{"compound": "Al4PAs3", "space_group": "I-42m", "system": "neutral Al-on-P antisite, 64-atom cell, from the pure elements", "method": "WC", "remark": "doubtful: it includes the strain energy of another functional's geometry", "energy of formation [eV]": 4.20}